* ReSiN3 (P-3m1): r²SCAN+rVV10 volume per atom 10.3 Å^3/atom
* Si(001) surface with an additional 1 P and 1 H (configuration 19180a): r2SCAN energy referenced to the starting point -2.40 eV
* TlBrCl (I41): HSE06 computed band-gap energy 2.61 eV
* TiTa2O7 (I-4m2): r2SCAN heat of formation -3.14 eV/atom
* NaLuO2 (C2/c): r2SCAN mass per unit volume 7.42 g/cm3, energy above the lowest-energy combination of other phases -142 meV per atom, cohesion energy 5.83 eV/atom
* ordered LiBr0.25Cl0.75 (Pm-3m): r2SCAN heat of formation -1.98 eV/atom
* BaPd2 (P6/mmm), (0001) slab: PBE surface energy γ 0.80 J/m^2
* KB3Cl3 (R-3): DD-RSH-CAM computed band-gap energy 5.93 eV
* ordered PbTe0.5S0.5 (R-3m): r²SCAN+rVV10 volume per atom 30.0 Å^3/atom
* Sn impurity in Al30Ga16B2N48 strained by +1%: our DFT code (r²SCAN, Freysoldt) (+/−) transition level depth -0.215 eV, correlation energy (U) 0.533 eV
* LiCa (Pm-3m), (221) slab: r²SCAN+rVV10 surface energy γ 0.61 J/m^2
* ScRh2Te4 (C2/m): r2SCAN volume per atom 24.8 Å^3/atom
* TlCuF3 (I4/mcm): r2SCAN volume per atom 14.4 Å^3/atom
* phosphorus-doped ZnTe with a dopant concentration of 10^17.05 cm⁻³, annealed at 400 °C after growth at 900 °C, an anion share of 0.4 and a hydrogen partial pressure of 10^0 bar: HSE (33% exchange) with PBEsol spin-orbit shift acceptor ionisation energy 0.0447 eV
* Sc2SiI2 (R-3m): mBJ computed E_g (mBJ) 0.20 eV
* Ce2H(NH2)N2 (Pm): HSE06 computed band-gap energy 2.63 eV
* Li2PtSn (F-43m): r2SCAN heat of formation -0.69 eV/atom
* Ba5Cd4Zn6O15 (C2/m): HSE06 computed smallest valence-to-conduction band separation at the same k-point 2.98 eV
* ErCuAs2 (P4/nmm): r2SCAN (remark: 4f moments left out) net spin moment 0.00 μB/atom
* CN grafted onto the Si-polar (111) surface of 3C-SiC strained by −1.03%: VASP (PBE) surface grafting energy 0.467 eV per site, ionization energy 10.5 eV, χ 9.21 eV
* CsThAu4 (R3m), (0001) slab, another cut: r2SCAN surface energy γ 0.36 J/m^2
* PaCoB4 (Cmmm): PBE mass per unit volume 9.44 g/cm3, energy above the lowest-energy combination of other phases -7 meV per atom, cohesion energy 6.75 eV/atom, Fermi-level density of states 0.64 per eV per atom
* Ca3Mg4Ge4 (Immm): r2SCAN mass per unit volume 3.43 g/cm3, energy above the lowest-energy combination of other phases 19 meV per atom, cohesion energy 3.18 eV/atom, Fermi-level density of states 0.11 per eV per atom
* Li2Si2O5 (Pbcn): DD-r²SCANH minimum direct energy gap less the fundamental gap with the dielectric-dependent hybrid DD-r²SCANH 0.14 eV